DFT results

CsCuF5 (C2/m), on the lattice of CsAgF5
functional: PBEsol+DMFT
highest long-lived on-site d-electron moment in the paramagnetic (PM) phase: 0.205 μB
maximum instantaneous local moment of a d shell: 1.118 μB
m*/m_band: 1.649

monoclinic NiCu2Sn4 (#12)
functional: PBEsol+DMFT
highest long-lived on-site d-electron moment in the paramagnetic (PM) phase: 0.035 μB
maximum instantaneous local moment of a d shell: 0.937 μB
m*/m_band: 1.051

hexagonal Ti3Mo3Ge2Si (#189), -2% [0001] uniaxial strain
functional: PBEsol+DMFT
highest long-lived on-site d-electron moment in the paramagnetic (PM) phase: 0.146 μB
maximum instantaneous local moment of a d shell: 1.750 μB
m*/m_band: 1.141

rhombohedral Ta2W4Ti (#166)
functional: PBEsol+DMFT
highest long-lived on-site d-electron moment in the paramagnetic (PM) phase: 0.241 μB
maximum instantaneous local moment of a d shell: 1.608 μB
m*/m_band: 1.066

L12 Ni3Ge
functional: PBEsol+DMFT
highest long-lived on-site d-electron moment in the paramagnetic (PM) phase: 0.076 μB
maximum instantaneous local moment of a d shell: 1.004 μB
m*/m_band: 1.547

cubic YPd2Ga (#225)
functional: PBEsol+DMFT
highest long-lived on-site d-electron moment in the paramagnetic (PM) phase: 0.000 μB
maximum instantaneous local moment of a d shell: 0.745 μB
m*/m_band: 1.012

tetragonal MnIr3 (#123), biaxial ε_∥ = +2.25%, (110) plane
functional: PBEsol+DMFT
remark: not the ground state
highest long-lived on-site d-electron moment in the paramagnetic (PM) phase: 2.002 μB
maximum instantaneous local moment of a d shell: 2.760 μB

Cs2VOF5 (I4mm)
functional: PBEsol+DMFT
highest long-lived on-site d-electron moment in the paramagnetic (PM) phase: 0.000 μB
maximum instantaneous local moment of a d shell: 1.363 μB